First-principles data

Q: What does DFT (r2SCAN) give for V4Co5Sb5 (I-4)?
A: The in-plane (ab) hole effective mass is 4.4 m_e and the hole effective mass along c is 1.6 m_e.